DFT results

(001) RbAlP surface [C2/m, monoclinic] by r2SCAN+rVV10 => ionisation energy 1.2 eV
Zn3MnS4 [I-42m], (102) surface by r2SCAN+rVV10 => ionisation energy 6.0 eV
Mg(SCN)2 [C2/m], (001) surface by r2SCAN => ionisation energy 6.8 eV
(111) fluorite ThO2 surface by r2SCAN+rVV10 => ionisation energy 6.2 eV